Calculated properties

We ran LDA (VWN) on Pd3Te2 (R32) and found that its calculated band gap is 0.00 eV.
When GaAl4P5 (I-4) (-1.6% biaxial strain in the (001) plane) is calculated with SCAN, the calculated band gap is 1.77 eV.
When KRhS2 (R-3m) is calculated with HSE, the calculated band gap is 2.16 eV.
When BaPtO3 (P63mc) is calculated with HSEsol+SOC, the calculated band gap is 3.51 eV.
We ran HSE on Li2ZnSnS3Se (P1) and found that its calculated band gap is 3.12 eV.
We ran PBE0 on CaCdSe2 (R-3m) and found that its calculated band gap is 3.17 eV.
We ran r²SCAN+D3(BJ) on AuIn (P4/nmm) and found that its calculated band gap is 0.00 eV. Measurements on AuIn (phase not stated) find a band gap of 0 eV (a metal, no gap).
When ZnIn2SnO6 (R3) (uniaxial strain ∥ [0001]: -2.4%) is calculated with r²SCAN0 (remark: doubtful: the step to a band edge, which was taken from another method's bands, may not hold here), the calculated band gap is 4.09 eV.